Simulation summary

Task: estimate the LAK on r2SCAN geometries result for an In atom (bonded to 5 O at 2.00 to 2.27 Å) in amorphous oxide with a metal composition of In:Ga:Zn = 10:1:1 (melt-quench model no. 2, without defects) (remark: such values missed their lab check, which had only other elements; a learned potential made the glass; the sign means little, as η is near 1).
Answer: indium-115 quadrupolar coupling C_Q -159 MHz

Q: What does PBEsol + Landauer transport give for S on the Al site at the Σ3 (112)[1-10] symmetric tilt grain boundary of CsCl-type NiAl (GB solute coverage = 2.49 atoms nm⁻²) (remark: the same calculation in r2SCAN missed its lab check on pure metals' clean boundaries; may not be converged)?
A: The increase in resistance-area product over the clean boundary is 0.357 fΩ m², the RA product is 0.637 fΩ m², the mean electron reflection probability is 40.1 % and the Landauer conductance per unit area is 0.6293 ×10¹⁵ S/m².

Task: estimate the HSE06 on r2SCAN geometries result for a Zn atom (bonded to 4 O; 3.50 Å from the defect) at an O vacancy (charge +2; the missing O was bonded to 1 In, 1 Ga and 1 Zn; nearest metals Zn at 2.4 Å, In at 2.9 Å, Ga at 3.2 Å, Ga at 3.3 Å and Ga at 3.4 Å) in amorphous oxide with a metal composition of In:Ga:Zn = 1:3:2 (remark: such values missed their lab check; a learned potential made the glass).
Answer: ⁶⁷Zn quadrupolar coupling constant C_Q -18.1 MHz

Task: estimate the HSE06 on r2SCAN geometries result for an O atom (neighbours Ga at 1.83 Å (which has 3 O), Ga at 1.89 Å (5 O), Zn at 1.92 Å (4 O); 3.25 Å from the defect) at an O vacancy holding one H (charge 0; as H on metal; the missing O was bonded to 3 Ga; nearest metals Ga at 1.6 Å, Ga at 1.8 Å, Ga at 2.0 Å, Ga at 3.5 Å and Ga at 3.5 Å) in amorphous Ga-Zn oxide (Ga:Zn = 5:1) (remark: a learned potential made the glass; the structure isn't a minimum in HSE06; this form is never the stable one in HSE06).
Answer: atomic s spin population ρ_s in the PAW sphere 0.002 electrons and p-orbital spin population in the atom's PAW sphere 0.047 electrons